At the ωB97X-D3(BJ) level, WOF4 + SiF2 → WO(SiF3)F3 (insertion, gas phase) shows a Hirshfeld partial charge on W in the reaction product of 0.84 e and a Hirshfeld partial charge on Si in the reaction product of 0.47 e.
At the DD-r²SCAN level, a tin–fluorine defect pair (Sn_Ga–F_i) in InGaZnO4 in No. 10 (cation-ordered structure, total magnetic moment 1 μB for q = +1 and 0 μB for q = 0) (remark: one vibration describes it poorly; from an extrapolated curve; such barriers missed their lab check, and real ones can be far lower) shows a nonradiative electron capture barrier in the Marcus approximation, charge state +1 before capture of 0.21 eV, a height of the crossing point above the initial-state minimum in the configuration coordinate diagram, hole capture at q = 0 of 0.01 eV and a Marcus barrier for hole capture in charge state 0 of 0.03 eV.